{"formula": "rhombohedral intermetallic AgBi2", "sg": "R-3m", "case": "in the AgIn2 lattice", "xc": "PBE", "in-plane ρλ product [10⁻¹⁶ Ω m²]": 6.971, "ρ × λ parallel to the c axis [10⁻¹⁶ Ω m²]": 11.01}